crystal, symmetry, system, theory, remark, DFT-r2SCAN adsorption energy of atomic fluorine [eV]
(10-10)-oriented CuTi5Sb3 surface, "P6_3/mcm, no. 193", -, r2SCAN meta-GGA, -, -2.522
(11-21)-oriented Cu4Hf3Ge2 surface, "P-62m, no. 189", -, r2SCAN meta-GGA, -, -2.601
FeCo3Ni3, R3, "(0001) surface, slab: large", r2SCAN meta-GGA, -, -0.786
(0001)-oriented Cu3Pt4Mn surface, "R-3m, no. 166", -, r2SCAN meta-GGA, -, -0.91
(001)-oriented GaCu3 surface, "Pmmn, no. 59", -, r2SCAN meta-GGA, -, -0.354
(100)-oriented Ti5ZrN4 surface, "C2/m, no. 12", -, r2SCAN meta-GGA, -, -2.305
(01-12)-oriented Ti2HfN3 surface, "P-3m1, no. 164", slab: large, r2SCAN meta-GGA, -, -2.719
(001)-oriented Zr4MgN5 surface, "I4/m, no. 87", -, r2SCAN meta-GGA, -, -2.389
W5Nb2Ta5, "C2/m, no. 12", -, r2SCAN meta-GGA, -, -1.864
(100)-oriented ZrHf2N surface, "Cmmm, no. 65", -, r2SCAN meta-GGA, -, -3.075
MoW2Ti3B4, "Amm2, no. 38", slab: large, r2SCAN meta-GGA, -, -2.568
(100)-oriented cubic Co3O4 surface, -, -, r2SCAN meta-GGA, -, -0.56
(103)-oriented tetragonal Ni2BaAs2 surface, -, -, r2SCAN meta-GGA, -, -1.712
Mo5VB4, "P4/m, no. 83", -, r2SCAN meta-GGA, −2.02 eV on another face, -1.762
(112)-oriented Cu3Sc surface, "I4/mmm, no. 139", -, r2SCAN meta-GGA, -, -2.085
(11-23)-oriented Co3MnZrSc surface, "R3m, no. 160", -, r2SCAN meta-GGA, -, -2.801
(100)-oriented Ti3Hf2Si4 surface, "P2_1/c, no. 14", -, r2SCAN meta-GGA, -, -2.226
(001)-oriented alpha-MoB surface, -, slab: large, r2SCAN meta-GGA, -, -0.83
Ta11Al4, P42/mnm, slab: large, r2SCAN meta-GGA, -, -2.292
Cu8Ge3, C2/m, (113) surface, r2SCAN meta-GGA, -, -0.291
(101)-oriented Cu3La surface, "Pnma, no. 62", -, r2SCAN meta-GGA, -, -2.333
Zr5BN4, "I4/m, no. 87", -, r2SCAN meta-GGA, −2.32 eV on another face, -2.048
(101)-oriented L10 GaTi surface, "P4/mmm, no. 123", slab: large, r2SCAN meta-GGA, -, -2.396
(100)-oriented Nb3HfC4 surface, "Pm-3m, no. 221", -, r2SCAN meta-GGA, -, -1.652